Simulation summary

orthorhombic PtRhLu (Imma, #74)
functional: PBEsol
formation energy: -0.9 eV/atom

hexagonal In2Mg (P-62m, #189)
functional: OFR2
remark: doubtful: it includes the strain energy of another functional's geometry
formation energy: 0.0 eV/atom

Ta2VCo2Ru (C2/m)
functional: HSE06
formation energy: -0.1 eV/atom

tetragonal In2SeI4 (I4/mmm, #139)
functional: PET-OMAD-S (machine-learned potential)
formation energy: -0.3 eV/atom

tetragonal ZnPd5P (P4/mmm, #123)
functional: vdW-DF3-opt1
formation energy: -0.5 eV/atom

trigonal Ba3OTe2 (P-3m1, #164)
functional: r2SCAN
formation energy: -2.1 eV/atom

rhombohedral Bi2CaS4 (R-3m, #166)
functional: LDA+SOC
remark: doubtful: it includes the strain energy of another functional's geometry
formation energy: -0.9 eV/atom

orthorhombic Sn2CdPb3Te6 (Amm2, #38)
functional: PET-OMAD-S (machine-learned potential)
formation energy: -0.3 eV/atom

triclinic InTlBa2Br5Cl (P1, #1)
functional: MACE-MPA-0 (machine-learned potential)
formation energy: -1.8 eV/atom

TiNbNi (Fmmm)
functional: SevenNet-l3i5 (machine-learned potential)
formation energy: -0.3 eV/atom

trigonal Al2GaN2P (P3m1, #156)
functional: PBEsol
formation energy: -0.6 eV/atom

monoclinic MnHg2CdS4 (Cm, #8)
functional: PBEsol
remark: not the ground state
formation energy: -0.4 eV/atom

Ta7Ir (I4/mmm)
functional: mBEEF
formation energy: -0.2 eV/atom

MgLiVO4 (Cmcm)
functional: r2SCAN
formation energy: -2.7 eV/atom

triclinic GaAlNb5Ta3Ge2 (P1, #1)
functional: PET-MAD-S 1.6 (machine-learned potential)
formation energy: -0.4 eV/atom

Ti5Si (R32)
functional: TM
formation energy: -0.3 eV/atom